Computed values

bare RuAl(110) surface, O atom (bonded to C, and to Al and Ru of the surface) of intact adsorbed EtCOOH, coverage 1.00 × 10¹⁴ cm⁻²; RPBE ΔSCF on r2SCAN+rVV10 geometries (remark: its lab check passed, but had no case like this); O 1s core-electron binding energy (CEBE) from E_F on a scale anchored to one measured line 531.37 eV
Os2Al3 [I4/mmm], Al-rich by 0.2 at.%; r2SCAN + transition-state theory with r2SCAN vibrations (remark: this method missed its lab check on diffusion in compounds; a lower path may exist; uses lower magnetic states in which it wasn't relaxed); E_a of Os net-transport diffusivity (not tracer) at 300 °C, ∥ c 3.71 eV; log₁₀ of the c-axis Os diffusivity for net mass transport (not the tracer diffusivity) in cm²/s at 100 °C -54.5; log₁₀ of the c-axis Os diffusivity for net mass transport (not the tracer diffusivity) in cm²/s at 300 °C -36.9; log₁₀ of the c-axis Os diffusivity for net mass transport (not the tracer diffusivity) in cm²/s at 400 °C -32.1; pre-exponential factor of the net-transport (non-tracer) diffusion coefficient of Os along the c axis 5e-05 cm²/s; activation volume of the non-tracer, net-transport diffusivity of Os in the [001] direction 0.77 atomic volumes